Calculated properties

LAK on r2SCAN geometries predicts that an O atom (bonded to 2 In and 1 Ga; to 3 In and 1 Ga without the defect; 3.47 Å from the defect) at interstitial H (charge -1; as a hydroxyl; nearest metals Ga at 2.4 Å, Ga at 2.6 Å, Zn at 2.9 Å, In at 2.9 Å and Zn at 3.0 Å) in non-crystalline InGaZnO4 (remark: such values missed their lab check; a learned potential made the glass; it may ionize in a larger cell; metals trap two of the electrons, and in HSE06 such forms are almost never as stable as charge +1; includes a lasting rearrangement of the glass) has a quadrupole coupling C_Q of ¹⁷O of 4.11 MHz.
LAK on r2SCAN geometries gives an O atom (bonded to 2 In and 1 Ga; 2.85 Å from the defect) at interstitial H (charge +1; as a hydroxyl; nearest metals In at 2.5 Å, Zn at 2.6 Å, In at 2.8 Å, In at 2.8 Å and Zn at 2.8 Å) in amorphous In-Ga-Zn-O (In:Ga:Zn = 3:1:1) (remark: such values missed their lab check; a learned potential made the glass; includes a lasting rearrangement of the glass) a quadrupole coupling C_Q of ¹⁷O of 2.54 MHz.
LAK on r2SCAN geometries predicts that an O atom (bonded to 1 In, 1 Ga and 1 Zn; to 2 In, 1 Ga and 1 Zn without the defect; 2.85 Å from the defect) at an O vacancy (charge 0; the missing O was bonded to 1 In, 2 Ga and 1 Zn; nearest metals In at 1.7 Å, Ga at 2.0 Å, Zn at 2.1 Å, Ga at 2.2 Å and In at 3.7 Å) in amorphous In-Ga-Zn-O (In:Ga:Zn = 3:1:2) (remark: such values missed their lab check; a learned potential made the glass; it may ionize in a larger cell; the sign means little, as η is near 1) has a quadrupole coupling C_Q of ¹⁷O of 4.27 MHz.
r²SCAN gives an O atom (bonded to 2 In and 3 Zn; 3.15 Å from the defect) at interstitial H (charge -1; as H on metal; nearest metals Zn at 1.7 Å, In at 1.9 Å, In at 2.9 Å, Zn at 3.1 Å and In at 3.5 Å) in amorphous In-Ga-Zn oxide (In:Ga:Zn = 5:1:3) (remark: such values missed their lab check; a learned potential made the glass; usually not the lowest form at this charge; includes a lasting rearrangement of the glass) a quadrupole coupling C_Q of ¹⁷O of 1.85 MHz and a field-gradient asymmetry η of 0.24.
r²SCAN gives an O atom (bonded to 2 Ga and 1 Zn; 2.62 Å from the defect) at an O vacancy holding one H (charge -1; as H on metal; the missing O was bonded to 2 Ga and 2 Zn; nearest metals Zn at 1.9 Å, Ga at 2.1 Å, Ga at 2.1 Å, Zn at 2.2 Å and Zn at 3.2 Å) in gallium zinc oxide (amorphous, 1 Ga per 1 Zn) (remark: such values missed their lab check; a learned potential made the glass; metals trap two of the electrons, and in HSE06 such forms are almost never as stable as charge +1) a quadrupole coupling C_Q of ¹⁷O of 5.89 MHz and a field-gradient asymmetry η of 0.82.
LAK on r2SCAN geometries gives an O atom (bonded to 3 Ga and 1 Zn; 3.27 Å from the defect) at interstitial H (charge -1; as H on metal; nearest metals Ga at 1.6 Å, Ga at 2.4 Å, Ga at 2.9 Å, Ga at 3.0 Å and Zn at 3.1 Å) in gallium zinc oxide (amorphous, 5 Ga per 1 Zn) (remark: such values missed their lab check; a learned potential made the glass; usually not the lowest form at this charge) a quadrupole coupling C_Q of ¹⁷O of 1.46 MHz.
LAK on r2SCAN geometries gives an O atom (bonded to 1 Ga and 2 Zn; 3.09 Å from the defect) at interstitial H (charge -1; as H on metal; nearest metals Zn at 1.6 Å, Zn at 1.6 Å, Zn at 2.6 Å, Zn at 2.8 Å and Zn at 3.5 Å) in gallium zinc oxide (amorphous, 1 Ga per 2 Zn) (remark: such values missed their lab check; a learned potential made the glass; usually not the lowest form at this charge; includes a lasting rearrangement of the glass) a quadrupole coupling C_Q of ¹⁷O of 4.38 MHz.
HSE06 on r2SCAN geometries predicts that an O atom (bonded to 2 In, 1 Ga and 1 Zn; 3.20 Å from the defect) at interstitial H (charge +1; as a hydroxyl; nearest metals Ga at 2.4 Å, Zn at 2.5 Å, Ga at 3.1 Å, In at 3.2 Å and Zn at 3.7 Å) in amorphous In-Ga-Zn-O (In:Ga:Zn = 3:2:1) (remark: such values missed their lab check; a learned potential made the glass) has a quadrupole coupling C_Q of ¹⁷O of 4.25 MHz.
HSE06 on r2SCAN geometries predicts that an O atom (bonded to 2 In and 2 Zn; 3.74 Å from the defect) at an O vacancy holding one H (charge +1; as H on metal; the missing O was bonded to 3 In and 1 Zn; nearest metals Zn at 2.2 Å, In at 2.2 Å, In at 2.3 Å, In at 2.3 Å and Zn at 3.4 Å) in indium zinc oxide (amorphous, 2 In per 1 Zn) (remark: such values missed their lab check; a learned potential made the glass) has a quadrupole coupling C_Q of ¹⁷O of 2.41 MHz.
LAK on r2SCAN geometries gives an O atom (bonded to 1 In and 2 Zn at 1.91 to 2.02 Å) in amorphous In-Ga-Zn-O (In:Ga:Zn = 1:1:2) (melt-quench model no. 5, without defects) (remark: such values missed their lab check; a learned potential made the glass) a quadrupole coupling C_Q of ¹⁷O of 4.49 MHz.
r²SCAN gives an O atom (bonded to 2 In, 1 Ga and 1 Zn; 3.82 Å from the defect) at interstitial H (charge +1; as a hydroxyl; nearest metals Zn at 2.5 Å, In at 2.6 Å, In at 2.7 Å, In at 2.9 Å and In at 3.2 Å) in amorphous In-Ga-Zn-O (In:Ga:Zn = 2:1:1) (remark: such values missed their lab check; a learned potential made the glass) a quadrupole coupling C_Q of ¹⁷O of 3.28 MHz and a field-gradient asymmetry η of 0.13.
HSE06 on r2SCAN geometries gives an O atom (bonded to 3 In and 1 Ga at 1.85 to 2.24 Å) in indium gallium oxide (amorphous, 1 In per 1 Ga) (melt-quench model no. 1, without defects) (remark: such values missed their lab check; a learned potential made the glass) a quadrupole coupling C_Q of ¹⁷O of 4.75 MHz.
HSE06 on r2SCAN geometries predicts that an O atom (bonded to 3 In and 1 Ga; 2.83 Å from the defect) at interstitial H (charge +1; as a hydroxyl; nearest metals Ga at 2.4 Å, In at 2.5 Å, Ga at 2.6 Å, In at 2.7 Å and Ga at 2.8 Å) in indium gallium oxide (amorphous, 1 In per 2 Ga) (remark: such values missed their lab check; a learned potential made the glass) has a quadrupole coupling C_Q of ¹⁷O of 2.97 MHz.
LAK on r2SCAN geometries predicts that an O atom (bonded to 2 In and 2 Zn; 3.13 Å from the defect) at an O vacancy (charge +2; the missing O was bonded to 3 In and 1 Zn; nearest metals In at 2.4 Å, In at 2.4 Å, In at 2.5 Å, Zn at 2.5 Å and Zn at 3.2 Å) in amorphous In-Ga-Zn oxide (In:Ga:Zn = 4:1:1) (remark: such values missed their lab check; a learned potential made the glass) has a quadrupole coupling C_Q of ¹⁷O of 2.48 MHz.
r²SCAN gives an O atom (bonded to 3 In; 3.05 Å from the defect) at an O vacancy (charge +2; the missing O was bonded to 3 In; nearest metals In at 2.5 Å, In at 2.9 Å, In at 3.2 Å, In at 3.6 Å and In at 3.8 Å) in non-crystalline In2O3 (remark: such values missed their lab check; a learned potential made the glass; includes a lasting rearrangement of the glass) a quadrupole coupling C_Q of ¹⁷O of 3.65 MHz and a field-gradient asymmetry η of 0.52.
r²SCAN predicts that an O atom (bonded to 3 In; to 4 In without the defect; 1.78 Å from the defect) at an O vacancy (charge +2; the missing O was bonded to 3 In; nearest metals In at 1.9 Å, In at 2.2 Å, In at 2.6 Å, In at 3.5 Å and In at 3.7 Å) in amorphous In-Ga-Zn-O (In:Ga:Zn = 10:1:1) (remark: such values missed their lab check; a learned potential made the glass; the structure isn't a minimum in HSE06; includes a lasting rearrangement of the glass) has a quadrupole coupling C_Q of ¹⁷O of 4.45 MHz and a field-gradient asymmetry η of 0.14.
r²SCAN predicts that an O atom (bonded to 1 In and 2 Ga at 1.84 to 2.10 Å) in amorphous In-Ga-Zn-O (In:Ga:Zn = 4:2:3) (melt-quench model no. 5, without defects) (remark: such values missed their lab check; a learned potential made the glass) has a quadrupole coupling C_Q of ¹⁷O of 4.92 MHz and a field-gradient asymmetry η of 0.20.
r²SCAN gives an O atom (bonded to 1 In, 1 Ga and 1 Zn; 3.56 Å from the defect) at an O vacancy holding one H (charge +1; as H on metal; the missing O was bonded to 2 Ga and 1 Zn; nearest metals Ga at 2.0 Å, Ga at 2.0 Å, Zn at 2.9 Å, Ga at 3.2 Å and Ga at 3.3 Å) in amorphous In-Ga-Zn-O (In:Ga:Zn = 1:3:2) (remark: such values missed their lab check; a learned potential made the glass) a quadrupole coupling C_Q of ¹⁷O of 4.78 MHz and a field-gradient asymmetry η of 0.71.
HSE06 on r2SCAN geometries gives an O atom (bonded to 3 In and 1 Zn; 3.69 Å from the defect) at an O vacancy (charge 0; the missing O was bonded to 2 In and 1 Zn; nearest metals Zn at 1.7 Å, In at 1.7 Å, In at 2.1 Å, In at 3.2 Å and In at 3.4 Å) in indium zinc oxide (amorphous, 1 In per 1 Zn) (remark: such values missed their lab check; a learned potential made the glass; the sign means little, as η is near 1) a quadrupole coupling C_Q of ¹⁷O of 1.98 MHz.
LAK on r2SCAN geometries predicts that an O atom (bonded to 1 In and 3 Zn; 3.59 Å from the defect) at an O vacancy holding one H (charge -1; as H on metal; the missing O was bonded to 4 Zn; nearest metals Zn at 1.8 Å, Zn at 1.9 Å, Zn at 2.1 Å, Zn at 2.7 Å and Zn at 3.1 Å) in indium zinc oxide (amorphous, 1 In per 5 Zn) (remark: such values missed their lab check; a learned potential made the glass; it may ionize in a larger cell; metals trap two of the electrons, and in HSE06 such forms are almost never as stable as charge +1) has a quadrupole coupling C_Q of ¹⁷O of -2.75 MHz.
LAK on r2SCAN geometries predicts that an O atom (bonded to 1 In and 3 Zn at 1.97 to 2.18 Å) in amorphous In-Ga-Zn-O (In:Ga:Zn = 2:1:3) (melt-quench model no. 1, without defects) (remark: such values missed their lab check; a learned potential made the glass) has a quadrupole coupling C_Q of ¹⁷O of -2.13 MHz.
HSE06 on r2SCAN geometries gives an O atom (bonded to 3 In at 2.04 to 2.08 Å) in amorphous In-Ga-Zn-O (In:Ga:Zn = 2:2:1) (melt-quench model no. 3, without defects) (remark: such values missed their lab check; a learned potential made the glass) a quadrupole coupling C_Q of ¹⁷O of 5.14 MHz.
LAK on r2SCAN geometries gives an O atom (bonded to 1 Ga and 3 Zn; 2.90 Å from the defect) at interstitial H (charge +1; as a hydroxyl; nearest metals Zn at 2.5 Å, Zn at 2.5 Å, Zn at 2.5 Å, In at 2.6 Å and Zn at 3.1 Å) in amorphous In-Ga-Zn oxide (In:Ga:Zn = 1:3:6) (remark: such values missed their lab check; a learned potential made the glass; the sign means little, as η is near 1) a quadrupole coupling C_Q of ¹⁷O of 1.47 MHz.
HSE06 on r2SCAN geometries predicts that an O atom (bonded to 4 Zn; 3.25 Å from the defect) at interstitial H (charge +1; as a hydroxyl; nearest metals Zn at 2.3 Å, Zn at 2.4 Å, Zn at 2.5 Å, Zn at 2.7 Å and Zn at 3.0 Å) in amorphous Ga-Zn oxide (Ga:Zn = 1:5) (remark: such values missed their lab check; a learned potential made the glass; the sign means little, as η is near 1) has a quadrupole coupling C_Q of ¹⁷O of 1.62 MHz.